Formula & Space group & Method & Result \\
\hline
Ti-Ru-Al compound Ti2RuAl & P3m1 & DFT (r2SCAN) & basal-plane ρλ 9.362 10⁻¹⁶ Ω m²; ρλ along the c-axis 24.60 10⁻¹⁶ Ω m² \\
CaF2-type CoSi2 & - & DFT-PBE & DOS within ~0.4 eV of E_F 0.342 states/eV per atom \\